Calculated properties

Formula; Case; Theory; Remark; Isotropic hyperfine parameter a(⁶⁹Ga) [MHz]; Ga-69 dipolar hyperfine constant A_dip (A∥ = A_iso + 2A_dip) [MHz]
hexagonal gallium mononitride; substitutional Cd impurity at the Ga site neighboring a substitutional S impurity at the N site, charge +1, spin 1/2, about C1 symmetry, nucleus: Ga with 4 N at 1.93 to 1.95 Å, 1.95 Å from the atom with the most spin, the lower in isotropic coupling's size of 2 such; DD-PBE0 on HSE06 geometries; the isotropic part lacks core polarization; -71.2; 1.73